DFT results

According to HSE06, the (010) surface of Pb3SnSSe3 [Cm] (8.5 Å film) has a surface energy γ of 0.19 J/m2. According to r2SCAN, Ti2TaGe [P4/mmm] has a DOS within ~0.2 eV of E_F of 0.748 states/eV per atom and an average Fermi velocity of 3.021 10⁵ m/s.